Simulation summary

Crystal  Symmetry  System  Method  Remark  Result  experimental value
Pt2S3Te  P-1  -  PBEsol  -  atomic volume 19.9 A^3/atom  -
Cd2Al2Se3Te2  P-3m1  ε_biax = +3% in the (0001) plane  HSE06+D3  -  atomic volume 28.5 A^3/atom  -
KCaNb2O6  Cmmm  -  SevenNet-0 (machine-learned potential)  -  shear modulus (VRH average) 77.31 GPa; VRH Young's modulus 198.5 GPa; ν_H 0.284; longitudinal sound velocity v_l (polycrystalline) 7.498 km s⁻¹; transverse acoustic velocity v_T in polycrystalline form 4.119 km s⁻¹; Θ_D (elastic) 579.1 K  -
GaCoF6  R-3  -  r2SCAN+SOC  -  maximum site-projected spin moment 3.245 μ_B; largest single-atom μ_orb (magnitude) 0.207 μ_B  -
RuCu5Al4  P3m1  -  SevenNet-l3i5 (machine-learned potential)  without LO-TO splitting  highest Γ-point phonon frequency 319 cm-1  -
C2H6Cl5SeTa  Cmc21  +2% biaxial strain in the (001) plane, other dimensions held  HSE06+D3  -  mean nearest-neighbour distance 1.633 angstrom; distance from chlorine to the closest atom in its first coordination shell 2.289 angstrom; distance from chlorine to the furthest atom in its first coordination sphere 2.330 angstrom  -
D0a TaNi3  -  -  OFR2  -  electronic density of states near the Fermi level (within about 0.2 eV) 0.618 states/eV per atom  -
IrAg2CuAl4  P3m1  -  vdW-DF  doubtful: it includes the strain energy of another functional's geometry  ΔE_f -0.22 eV/atom  -
NiFe2Se4  C2/m  (001) plane strained biaxially by -2.25%, remaining dimensions unchanged  r2SCAN  -  electronic density of states near the Fermi level (within about 0.2 eV) 0.501 states/eV per atom; spin polarization near the Fermi level 9.68 %; maximum site-projected spin moment 2.763 μ_B; total energy per atom referenced to zero strain 7.193 meV/atom; average in-plane stress (tensile positive) -3.213 GPa  -
AuCu3-type YSn3  -  -  r2SCAN  -  lowest Γ-point phonon frequency excluding acoustic modes (imaginary reported as negative) 63.32 cm-1  -
Nb5Sn  Cmmm  -  BEEF-vdW  -  electronic density of states near the Fermi level (within about 0.2 eV) 0.893 states/eV per atom  -
alpha-PbO2-type germanium oxide  -  ε_biax = -2% in the (010) plane  HSE06+BSE  -  589 nm refractive index with excitonic contributions included 1.973  unstrained GeO2 (amorphous): refractive index = 1.6